Calculated properties

Calculations on rutile TiO2 ((100) film clamped to the lattice of SnO2, space group Pnn2, the ideal rutile cell's axes) with LDA (remark: the same calculation in r2SCAN+rVV10 missed its lab check; the cell is polar, so this may be a frozen ferroelectric's response; r2SCAN+rVV10 missed a lab check of how strain shifts anatase's soft mode; undoped rutile TiO2 comes out much too soft) yield a soft phonon frequency for polarization along a of 158 cm⁻¹, a soft-mode frequency (E ∥ b) of 175 cm⁻¹, a frequency of the soft mode polarized along c of 284 cm⁻¹, a fraction of the a-axis ionic permittivity due to the soft mode of 0.49, a relative weight of the soft mode in the phonon part of the permittivity (E ∥ b) of 0.66 and a fraction of the c-axis ionic permittivity due to the soft mode of 0.82.
With LDA, we obtain for perovskite BaTiO3 with 1 Sc for Ti and 1 Ta for Ti in 8 formula units (lowest arrangement found, stress-free, space group Cm, pseudocubic axes a ≤ b ≤ c) (remark: the same calculation in r2SCAN+rVV10 missed its lab check; the cell is polar, so this may be a frozen ferroelectric's response) a soft phonon frequency for polarization along a of 134 cm⁻¹, a soft-mode frequency (E ∥ b) of 134 cm⁻¹, a frequency of the soft mode polarized along c of 170 cm⁻¹, a fraction of the a-axis ionic permittivity due to the soft mode of 0.27, a relative weight of the soft mode in the phonon part of the permittivity (E ∥ b) of 0.27 and a fraction of the c-axis ionic permittivity due to the soft mode of 0.18.
Calculations on In-doped anatase TiO2 with 2 In substituting for Ti and 1 oxygen vacancy per 24 formula units (lowest arrangement found, stress-free, space group Pmm2, the ideal anatase cell's axes a ≤ b) with r2SCAN+rVV10 (remark: this method missed its lab check) yield a soft phonon frequency for polarization along a of 60 cm⁻¹, a soft-mode frequency (E ∥ b) of 249 cm⁻¹, a frequency of the soft mode polarized along c of 311 cm⁻¹, a fraction of the a-axis ionic permittivity due to the soft mode of 0.16, a relative weight of the soft mode in the phonon part of the permittivity (E ∥ b) of 0.50 and a fraction of the c-axis ionic permittivity due to the soft mode of 0.22.
With PBEsol, we obtain for a rutile TiO2 supercell (8 formula units) containing 1 oxygen vacancy and 2 Al substituting for Ti (lowest arrangement found, (101) film at -1% biaxial strain, space group P1, the ideal rutile cell's axes) (remark: the same calculation in r2SCAN+rVV10 missed its lab check; r2SCAN+rVV10 missed a lab check of how strain shifts anatase's soft mode; undoped rutile TiO2 comes out much too soft) a soft phonon frequency for polarization along a of 266 cm⁻¹, a soft-mode frequency (E ∥ b) of 266 cm⁻¹, a frequency of the soft mode polarized along c of 127 cm⁻¹, a fraction of the a-axis ionic permittivity due to the soft mode of 0.17, a relative weight of the soft mode in the phonon part of the permittivity (E ∥ b) of 0.12 and a fraction of the c-axis ionic permittivity due to the soft mode of 0.23.
With PBEsol, we obtain for perovskite (BaTiO3)_8 containing 1 substitutional Mg at Ba positions (stress-free, space group P4mm, pseudocubic axes a ≤ b ≤ c) (remark: the same calculation in r2SCAN+rVV10 missed its lab check; the cell is polar, so this may be a frozen ferroelectric's response) a soft phonon frequency for polarization along a of 85 cm⁻¹, a soft-mode frequency (E ∥ b) of 85 cm⁻¹, a frequency of the soft mode polarized along c of 153 cm⁻¹, a fraction of the a-axis ionic permittivity due to the soft mode of 0.33, a relative weight of the soft mode in the phonon part of the permittivity (E ∥ b) of 0.33 and a fraction of the c-axis ionic permittivity due to the soft mode of 0.21.
Calculations on a perovskite SrTiO3/CaHfO3 (110) superlattice (1 and 1 cation planes in turn, stress-free, space group Ccc2, pseudocubic axes a ≤ b) with PBEsol (remark: the same calculation in r2SCAN+rVV10 missed its lab check; the cell is polar, so this may be a frozen ferroelectric's response; omits the quantum motion that keeps real SrTiO3 non-polar) yield a soft phonon frequency for polarization along a of 85 cm⁻¹, a soft-mode frequency (E ∥ b) of 85 cm⁻¹, a frequency of the soft mode polarized along c of 124 cm⁻¹, a fraction of the a-axis ionic permittivity due to the soft mode of 0.11, a relative weight of the soft mode in the phonon part of the permittivity (E ∥ b) of 0.11 and a fraction of the c-axis ionic permittivity due to the soft mode of 0.11.
With r2SCAN+rVV10, we obtain for RP-phase Sr3Ti2O7 with 4 Ca_Sr per 2 f.u. (lowest arrangement found, stress-free, space group Cmc21, the ideal Ruddlesden-Popper cell's axes a ≤ b) (remark: this method missed its lab check; the cell is polar, so this may be a frozen ferroelectric's response) a soft phonon frequency for polarization along a of 47 cm⁻¹, a soft-mode frequency (E ∥ b) of 47 cm⁻¹, a frequency of the soft mode polarized along c of 205 cm⁻¹, a fraction of the a-axis ionic permittivity due to the soft mode of 0.35, a relative weight of the soft mode in the phonon part of the permittivity (E ∥ b) of 0.35 and a fraction of the c-axis ionic permittivity due to the soft mode of 0.27.
With r2SCAN+rVV10, we obtain for Ca-substituted SrTiO3 perovskite (1 Ca replacing Ti, 1 O vacancy, 4-f.u. cell) (lowest arrangement found, stress-free, space group Cm, pseudocubic axes a ≤ b ≤ c) (remark: this method missed its lab check; the perovskite cell is partly reconstructed; the cell is polar, so this may be a frozen ferroelectric's response; omits the quantum motion that keeps real SrTiO3 non-polar) a soft phonon frequency for polarization along a of 151 cm⁻¹, a soft-mode frequency (E ∥ b) of 128 cm⁻¹, a frequency of the soft mode polarized along c of 193 cm⁻¹, a fraction of the a-axis ionic permittivity due to the soft mode of 0.29, a relative weight of the soft mode in the phonon part of the permittivity (E ∥ b) of 0.22 and a fraction of the c-axis ionic permittivity due to the soft mode of 0.12.
With PBEsol, we obtain for a rutile cell of 8 TiO2 formula units in which tin replaces 1 of the titanium atoms ((110) film at +2% biaxial strain, space group Cm, the ideal rutile cell's axes a ≤ b) (remark: the same calculation in r2SCAN+rVV10 missed its lab check; the cell is polar, so this may be a frozen ferroelectric's response; r2SCAN+rVV10 missed a lab check of how strain shifts anatase's soft mode; undoped rutile TiO2 comes out much too soft) a soft phonon frequency for polarization along a of 60 cm⁻¹, a soft-mode frequency (E ∥ b) of 60 cm⁻¹, a frequency of the soft mode polarized along c of 60 cm⁻¹, a fraction of the a-axis ionic permittivity due to the soft mode of 0.31, a relative weight of the soft mode in the phonon part of the permittivity (E ∥ b) of 0.31 and a fraction of the c-axis ionic permittivity due to the soft mode of 0.16.
With LDA, we obtain for the anatase polymorph of TiO2 with substitution of 2 Ti by Sc and 2 O by Cl in every 8 formula units (lowest arrangement found, stress-free, space group P1, the ideal anatase cell's axes a ≤ b) (remark: the same calculation in r2SCAN+rVV10 missed its lab check) a soft phonon frequency for polarization along a of 271 cm⁻¹, a soft-mode frequency (E ∥ b) of 146 cm⁻¹, a frequency of the soft mode polarized along c of 309 cm⁻¹, a fraction of the a-axis ionic permittivity due to the soft mode of 0.33, a relative weight of the soft mode in the phonon part of the permittivity (E ∥ b) of 0.14 and a fraction of the c-axis ionic permittivity due to the soft mode of 0.14.
Calculations on perovskite SrTiO3 with 1 Bi_Sr and 1 Li_Sr substitutions in 8 formula units (lowest arrangement found, stress-free, space group P4mm, pseudocubic axes a ≤ b ≤ c) with PBEsol (remark: the same calculation in r2SCAN+rVV10 missed its lab check; the cell is polar, so this may be a frozen ferroelectric's response; omits the quantum motion that keeps real SrTiO3 non-polar) yield a soft phonon frequency for polarization along a of 115 cm⁻¹, a soft-mode frequency (E ∥ b) of 115 cm⁻¹, a frequency of the soft mode polarized along c of 73 cm⁻¹, a fraction of the a-axis ionic permittivity due to the soft mode of 0.10, a relative weight of the soft mode in the phonon part of the permittivity (E ∥ b) of 0.10 and a fraction of the c-axis ionic permittivity due to the soft mode of 0.12.
Calculations on indium- and tantalum-doped TiO2 anatase (4 In and 4 Ta in place of titanium in 8 formula units) (lowest arrangement found, stress-free, space group P2/c, the ideal anatase cell's axes a ≤ b) with PBEsol (remark: the same calculation in r2SCAN+rVV10 missed its lab check) yield a soft phonon frequency for polarization along a of 208 cm⁻¹, a soft-mode frequency (E ∥ b) of 208 cm⁻¹, a frequency of the soft mode polarized along c of 270 cm⁻¹, a fraction of the a-axis ionic permittivity due to the soft mode of 0.13, a relative weight of the soft mode in the phonon part of the permittivity (E ∥ b) of 0.13 and a fraction of the c-axis ionic permittivity due to the soft mode of 0.12.